DFT results

amorphous Al2O3 surface with OH at an areal density of 7.2 nm⁻², C atom (bonded to 3 H and C; one of 3 alike) of intact adsorbed tBuOH, coverage = 0.90/nm2 | r²SCAN ΔSCF on r²SCAN+rVV10 geometries (remark: not checked against measurements; one small patch, and a learned potential made the glass; the surface is metastable, as it has a lower form) | core-level C 1s binding-energy shift (relative to C bonded to 3 H and C in gaseous tBuOH): 0.26 eV
HfZrO4 in No. 7, La_Hf–Al_Zr center, ferroelectric orthorhombic phase with alternating (001) planes of Hf and Zr, q = -1, S = 1/2, near-C1 symmetry | DD-PBE0 on HSE06 geometries (remark: this charge is never the stable one) | net spin on all the Al atoms: -0.01 electrons | net spin on all the Hf atoms: -0.02 electrons | net spin on all the La atoms: 0.01 electrons | net spin on all the O atoms: 1.02 electrons | net spin on all the Zr atoms: 0.00 electrons
GaAlSb2 in No. 115, B_Ga, ordered alloy, under the most favorable growth conditions for the defect, Δμ_B = 0 eV and Δμ_Ga = -0.41 eV relative to the elemental phases | r²SCAN+rVV10 with HSE06 band edges (remark: the defect may not keep this charge in a larger cell; not checked against measurements) | formation energy with Fermi level at valence band top (charge -1): 3.18 eV
amorphous InGaZnO4 generated with a cooling rate of 3 K/ps, O atom (neighbours Zn at 1.99 Å (which has 4 O), In at 2.04 Å (4 O), In at 2.10 Å (5 O); 2.31 Å from the defect) at an O vacancy (charge +2; the missing O was bonded to 2 In, 1 Ga and 1 Zn; nearest metals In at 2.3 Å, Zn at 2.4 Å, In at 2.4 Å, Ga at 2.7 Å and Zn at 3.2 Å), broadening = 1 eV, energy calibrated to expt. ZnO peak | r²SCAN with a full core hole (remark: such values missed their lab check; a learned potential made the glass) | onset of the O K-edge absorption (where the cross-section reaches 0.25 Mb): 530.44 eV | centroid of the O K-edge absorption (over 528 to 548 eV): 538.07 eV | peak energy of the O K-edge absorption (1st of 5 peaks): 530.7 eV | peak energy of the O K-edge absorption (2nd of 5 peaks): 532.6 eV | peak energy of the O K-edge absorption (3rd of 5 peaks): 535.2 eV | peak energy of the O K-edge absorption (4th of 5 peaks): 540.7 eV
C2H6 on hydroxylated β-Ga2O3(010) carrying 5.8 on-top and 5.8 bridging OH groups per square nanometre, not dissociated, surface concentration 0.73E14 cm-2 | r²SCAN+rVV10 | shortest nonbonded distance from adsorbate H to surface Ga: 3.06 Å | largest change in C-H bond length on adsorption: 0.005 Å | largest change in C-C bond length on adsorption: 0.001 Å
zinc-blende GaAs in No. 216, Mo_i, energetically preferred configuration in each charge state | DD-r²SCAN | lowest principal value of the elastic dipole (positive if it expands the crystal) (charge +2, Fermi level at the valence band top): 5.2 eV | middle principal value of the elastic dipole (positive if it expands the crystal) (charge +2, Fermi level at the valence band top): 6.7 eV | highest principal value of the elastic dipole (positive if it expands the crystal) (charge +2, Fermi level at the valence band top): 6.7 eV
surface reaction AlH2I* → AlHI* + H* over θ-CuAl2(101) (Al/Cu termination) | RPBE//rev-vdW-DF2 | activation barrier from the adsorbed reactant: 0.19 eV | energy of the transition state relative to the gas-phase reactant: -0.91 eV
gas-phase conversion of Sn(CH3)3F to Sn(CH3)2F2 via protonolysis by HF with release of CH4 | PW6B95-D3(BJ)//ωB97X-D3(BJ) | reaction enthalpy at 298 K: -93.9 kJ/mol
α-phase Ga2O3 (space group R-3c) with 3.12% of the Ga atoms replaced by Sb (1.3×10²¹ cm⁻³), neutral dopants on a regular lattice, r2SCAN cell of the dopant-free crystal, SOC off | r2SCAN meta-GGA (remark: not checked against measurements) | shift of the valence band edge on doping (aligned at the host's cores): -0.016 eV | spectral weight kept by the valence band edge: 95 % | share of the valence band edge on Sb: 0.5 %
gas-phase dissociation TaCl4(Me-amd)⁻ → TaCl3(Me-amd) + Cl⁻, Me-amd: N,N'-dimethylacetamidinato | ωB97M-V//ωB97X-D3(BJ) (remark: not checked against measurements) | dissociation energy at 0 K: 2.23 eV
reaction Ru(tmm)(CO)3* → Ru(CH2C(CH)CH2)(CO)3* + H* on Al-terminated RuAl(100) precovered with 5.0 C2H5 per nm², 1.61 nm² cell, tmm: trimethylenemethane | RPBE//rev-vdW-DF2 (remark: the reactant is unbound in this method, so this means little) | activation barrier from the adsorbed reactant: 4.63 eV
monoclinic HfO2 in P21/c, Y on Hf's site next to interstitial Li, charge 0 | r2SCAN meta-GGA | Bader charge of O (one atom 0.4 Å from the defect's centre): -1.40 e | Bader charge of Hf (one atom 2.0 Å from the defect's centre): 2.60 e | Bader charge of Hf (one atom 2.3 Å from the defect's centre): 2.63 e | Bader charge of O (one atom 2.5 Å from the defect's centre): -1.36 e | Bader charge of O (one atom 2.6 Å from the defect's centre): -1.33 e | Bader charge of O (one atom 2.8 Å from the defect's centre): -1.35 e
adsorbed MoO2Br2 on Mo(321) with preadsorbed CH3 at 7.2 per nm², periodic surface cell of 1.11 square nanometres | rev-vdW-DF2 (remark: the layer rearranges into a higher form than its reference, and a lower one may exist; the search may have missed a lower arrangement of the layer) | shortest bond from adsorbate Mo to surface Mo: 2.52 Å | shortest bond from adsorbate Br to surface Mo: 2.69 Å | shortest bond from adsorbate O to surface Mo: 2.02 Å | longest Mo-Br bond length within the adsorbate: 2.71 Å | longest Mo-O bond length within the adsorbate: 2.04 Å
non-crystalline ZrO2 layer over a non-crystalline Al2O3 underlayer, Zr atom (bonded to 6 O at 2.04 to 2.16 Å; 2.4 Å from the defect's centre; 2.8 Å into the amorphous ZrO2 from the interface) at an O vacancy (charge +2; 1.9 Å into the amorphous ZrO2 from the interface) in a stack | HSE06 hybrid DFT (remark: one small model of the interface; includes a wider rearrangement of the stack; atoms move off their sites; the defect has rebonded away from its first site) | intrinsic-atomic-orbital (IAO) charge of Zr (ground state): 1.63 e
amorphous SiO2 with 4.1 OH per nm², reaction O-H* + O-VCl3* → (O)2VCl2* + HCl (later ligand exchange; following O-H* + VCl4 → O-VCl3* + HCl; the grafted V is bonded to one O and one OH of the surface), 1.45 nm² cell | transition-state theory on HSE06-D3(BJ)//r²SCAN+rVV10 with a ωB97M-V cluster correction (remark: r2SCAN+rVV10 missed its lab check on barriers; one patch of a glass that a learned potential made) | log10 of the rate constant of crossing the barrier in s⁻¹ (100 °C): 1.3 | log10 of the rate constant of crossing the barrier in s⁻¹ (200 °C): 3.7 | log10 of the rate constant of crossing the barrier in s⁻¹ (300 °C): 5.3 | log10 of the rate constant of crossing the barrier in s⁻¹ (400 °C): 6.3
monoclinic ZrO2 in No. 14, H_i–Ca_Zr center, charge 0, spin 1/2, about C1 symmetry, nucleus: O with 3 Zr at 2.11 to 2.17 Å and 1 O at 2.30 Å, 2.3 Å from the atom with the most spin | r²SCAN on HSE06 geometries (remark: this charge is never the stable one; in a test radical the isotropic part was over 25% off the all-electron value) | isotropic ¹⁷O hyperfine coupling a: -66.6 MHz | axial ¹⁷O hyperfine coupling b (A∥ = a + 2b): -52.8 MHz
amorphous SiOₓ with x = 1.5 (modelled as Si44O66), one NH3 molecule, at one cell's lowest site, centred 2.34 Å from the nearest atom of the undisturbed glass, closest contact N to Si 2.04 Å, at rest | r²SCAN+rVV10 (remark: the glass is a bond-switching model) | harmonic wavenumber of the guest with the glass held still (highest mode): 3550 cm-1 | harmonic wavenumber of the guest with the glass held still (2nd highest mode): 3480 cm-1 | harmonic wavenumber of the guest with the glass held still (3rd highest mode): 3390 cm-1 | harmonic wavenumber of the guest with the glass held still (4th highest mode): 1620 cm-1 | harmonic wavenumber of the guest with the glass held still (5th highest mode): 1620 cm-1 | harmonic wavenumber of the guest with the glass held still (6th highest mode): 1290 cm-1
diamond cubic Si in Fd-3m, Zn on Si's site | r2SCAN meta-GGA (remark: may be far off, from a poor partition) | Bader charge of the Zn atom (defect charge 0): 0.05 e | Bader charge of the Zn atom (defect charge -1): 0.00 e | Bader charge of the Zn atom (defect charge -2): -0.01 e
otherwise clean Si(111)-2×2 with adatoms, reaction F* + H* → HF(g) (recombinative desorption) at an adatom and the nearest rest atom (Si-F and Ge-H), 1.54 nm² cell | HSE06-D3(BJ)//r²SCAN+rVV10 (remark: not checked against measurements) | reaction energy (to the separated products): 2.46 eV | reaction energy (to the adsorbed products, before desorption): 2.13 eV | desorption energy of the gaseous product: 0.34 eV
reaction Pt(CH3)2(CO)2* → Pt(CH3)2(CO)* + CO* on Si-terminated PtSi(011) (axes b < a < c) precovered with 5.7 Cl per nm², periodic surface cell of 1.58 square nanometres | rev-vdW-DF2 (remark: this method missed its lab check on clean surfaces' barriers) | energy of the transition state relative to the gas-phase reactant: 0.87 eV
4H-SiC, K_C, 4H polytype, hexagonal carbon site, q = +1, 2 unpaired spins, without phonon-carrier scattering, defect density 1e20 cm⁻³, orientation-averaged | HSE06 (partly with r²SCAN force constants) + T-matrix and Boltzmann transport (remark: the same calculation in r2SCAN missed its lab check on dopants that give free carriers; the defect's scattering is probably a little low; leaves out scattering by the defect's spin or reorientation; from a small supercell, whose images affect the defect strongly) | lattice thermal conductivity at 300 K (free paths limited by boundaries to 20 nm): 24.3 W/(m K) | lattice thermal conductivity at 300 K (free paths limited by boundaries to 100 nm): 50.7 W/(m K) | lattice thermal conductivity at 300 K (free paths limited by boundaries to 1000 nm): 85.7 W/(m K)
Zn on Si's site near the interface of pseudomorphic Si0.75Ge0.25 on Si(001), 2.0 Å into the Si from interface 1, at a site bonded to 4 Si, Fermi level at the VBM of Si0.75Ge0.25, against hcp Zn and Si | r2SCAN meta-GGA (remark: one site in one model; a charge may be bound only by the small cell; not checked against measurements) | formation energy (charge +1): 2.18 eV
amorphous In-Ga-Zn-O (In:Ga:Zn = 10:1:1), O atom (neighbours In at 2.08 Å (which has 5 O), In at 2.18 Å (5 O), In at 2.25 Å (4 O), In at 2.37 Å (5 O); 2.96 Å from the defect) at an O vacancy holding one H (charge +1; as H on metal; the missing O was bonded to 2 In and 1 Ga; nearest metals In at 1.8 Å, In at 2.2 Å, Ga at 2.8 Å, In at 3.2 Å and In at 3.6 Å) | HSE06 ΔSCF on r²SCAN geometries (remark: not checked against measurements; a learned potential made the glass; without the cell's charged background, about 0.2 eV higher per unit of positive charge) | core-level O 1s binding-energy shift (relative to its element's mean in the defect-free film): 0.19 eV
a-In-Ga-O (cation ratio In:Ga = 1:1), Ga atom (bonded to 4 O at 1.83 to 1.89 Å), non-defective cell, melt-quench realization 7 | r2SCAN meta-GGA (remark: such values missed their lab check; a learned potential made the glass) | quadrupole coupling C_Q of ⁷¹Ga: 14.3 MHz | field-gradient asymmetry η: 0.48